{"compound": "C10H5ClO3", "space_group": "No. 2", "system": "under 6 GPa pressure", "method": "optB88-vdW", "calculated energy band gap [eV]": 2.05}
{"compound": "Hf4PtGa", "space_group": "No. 97", "method": "PET-OMAD-S (machine-learned potential)", "remark": "without LO-TO splitting", "top zone-centre optical mode [1/cm]": 222}
{"compound": "Sr2AuAsO6", "space_group": "No. 12", "system": "+0.75% equibiaxial strain in (010)", "method": "HSE", "distance from arsenic to the furthest atom in its first coordination sphere [Å]": 1.901, "ε⊥ (normal to the (010) plane) [%]": -0.568}
{"compound": "LuMnAl", "space_group": "No. 74", "method": "r²SCAN", "DOS within ~0.2 eV of EF [states/eV per atom]": 0.754, "largest atomic spin magnetic moment [μ_B]": 3.339}
{"compound": "CaLaPd2Si4", "space_group": "No. 38", "method": "GGA-PBEsol", "remark": "without LO-TO splitting", "top zone-centre optical mode [1/cm]": 380}
{"compound": "NbAu4", "space_group": "R-3m", "method": "r2SCAN-L", "DOS within ~0.2 eV of EF [states/eV per atom]": 0.494}
{"compound": "pyrite-type platinum dioxide", "method": "mBEEF", "volume per atom [Å3/atom]": 9.8}
{"compound": "Hf4VCN4", "space_group": "No. 107", "method": "r²SCAN", "calculated density [g/cc]": 12.30, "mean nearest-neighbour distance [Å]": 2.184, "lattice constant a [Å]": 3.166, "length of lattice vector c [Å]": 22.44, "mean distance d_avg of the 6 nearest atoms from the V site [Å]": 2.221}
{"compound": "RbTlP", "space_group": "No. 12", "method": "LDA", "volume per atom [Å3/atom]": 28.1}
{"compound": "W2Se", "space_group": "No. 12", "method": "GGA-PBEsol", "average first-shell bond length around the W site [Å]": 2.819}
{"compound": "C4H10S", "space_group": "P1", "method": "DD-PBE0", "calculated energy band gap [eV]": 7.19}
{"compound": "In4NPSb2", "space_group": "No. 160", "system": "+3% equibiaxial strain in (0001)", "method": "r²SCAN", "ε⊥ (normal to the (0001) plane) [%]": -1.829}